Simulation summary

Task: estimate the DFT-PBEsol result for trigonal Ca<sub>2</sub>CN<sub>2</sub>H<sub>2</sub> in P-3m1, trigonal.
Answer: Debye temperature (elastic) 428.0 K

Task: estimate the DFT-r2SCAN result for orthorhombic Ti<sub>3</sub>NbC<sub>3</sub> in Cmcm, orthorhombic.
Answer: Debye temperature (elastic) 736.1 K

Q: What does DFT-PBEsol give for orthorhombic Zr<sub>3</sub>AlO in Cmcm, orthorhombic?
A: The Debye temperature (elastic) is 446.2 K.

Q: What does DFT-r2SCAN give for monoclinic K<sub>2</sub>YBiS<sub>4</sub> in P2/m, monoclinic?
A: The Debye temperature (elastic) is 296.0 K.

Task: estimate the DFT (LDA) result for tetragonal ZnY<sub>2</sub>GeN<sub>4</sub> in I-42m, tetragonal.
Answer: Debye temperature (elastic) 313.7 K

Q: What does DFT-PBEsol give for Cs5AuO2Te in P4/mmm?
A: The Debye temperature (elastic) is 128.1 K.

Q: What does DFT-PBEsol give for B2 neptunium monoselenide?
A: The Debye temperature (elastic) is 240.3 K.

Task: estimate the DFT-r2SCAN result for GdAu2Mg in Fm-3m.
Answer: Debye temperature (elastic) 99.27 K

Q: What does rev-vdW-DF2 give for IrSnTe4 in P2/m?
A: The Debye temperature (elastic) is 191.9 K.

Task: estimate the DFT-PBEsol result for cubic HfPdFeGa in F-43m, cubic (remark: not the ground state).
Answer: Debye temperature (elastic) 277.3 K

Task: estimate the r2SCAN+rVV10 result for cubic MgTiFe<sub>4</sub> in F-43m, cubic (remark: doubtful).
Answer: Debye temperature (elastic) 456.8 K

Task: estimate the DFT-PBEsol result for IrSbTe in Pmn21 (on the lattice of IrAsTe).
Answer: Debye temperature (elastic) 322.6 K

Task: estimate the DFT-HSE06 result for Zr2CoPdSi2 in C2/m.
Answer: Debye temperature (elastic) 520.8 K

Task: estimate the DFT-r2SCAN result for hexagonal NbAg<sub>2</sub> in P6/mmm, hexagonal (in the NbCu<sub>2</sub> lattice).
Answer: Debye temperature (elastic) 485.3 K

Q: What does HSE12s give for rhombohedral ordered AuAl<sub>0.5</sub>Ga<sub>0.5</sub>O<sub>2</sub> in R-3m, rhombohedral?
A: The Debye temperature (elastic) is 400.0 K.

Q: What does DFT-PBEsol give for tetragonal HfAg in P4/nmm, tetragonal?
A: The Debye temperature (elastic) is 268.9 K.

Experimentally, Si (diamond, Fd-3m) has a Debye temperature of 658 K (below 4 K).
Q: What does DFT-PBEsol give for 4H-silicon?
A: The Debye temperature (elastic) is 621.4 K.

Task: estimate the DFT-HSE06 result for monoclinic Zr<sub>2</sub>CoRuSi<sub>2</sub> in C2/m, monoclinic.
Answer: Debye temperature (elastic) 536.0 K

Q: What does DFT-r2SCAN give for monoclinic Y<sub>2</sub>Zn<sub>2</sub>Cu in C2/m, monoclinic?
A: The Debye temperature (elastic) is 258.9 K.

Q: What does DFT-r2SCAN give for monoclinic Ga<sub>2</sub>Al<sub>2</sub>NSb<sub>3</sub> in C2, monoclinic?
A: The Debye temperature (elastic) is 329.4 K.

Task: estimate the HSE06+D3 result for monoclinic ordered GaSe<sub>0.5</sub>S<sub>0.5</sub> in Cm, monoclinic.
Answer: Debye temperature (elastic) 203.6 K

Q: What does DFT-r2SCAN give for monoclinic LiLaAu<sub>2</sub>Zn<sub>2</sub> in C2/m, monoclinic?
A: The Debye temperature (elastic) is 188.1 K.

Task: estimate the DFT-r2SCAN result for Sc2TiPd in P4/mmm.
Answer: Debye temperature (elastic) 356.6 K

Q: What does DFT-PBEsol give for monoclinic InGaS<sub>2</sub>Se in Cm, monoclinic?
A: The Debye temperature (elastic) is 212.9 K.